Simulation summary

r2SCAN gives trigonal Sn₄CuAu₃ (P3̄m1) (remark: doubtful: it includes the strain energy of another functional's geometry) a mixing enthalpy with respect to P63/mmc SnCu and P63/mmc SnAu of -11.71 meV/atom.